DFT results

According to r²SCAN+rVV10, a surface Mo atom (bonded to H and 10 Mo; level with the adsorbate-free surface's top heavy atom; one of 3 alike) beside adsorbed atomic H on bare (110)-oriented molybdenum surface (adsorbate coverage of 0.89 per nm²) has a bond length d(Mo-H) of 2.03 angstrom, a smallest bonded Mo–Mo distance of 2.66 angstrom and a longest Mo-Mo bond distance of 3.14 angstrom.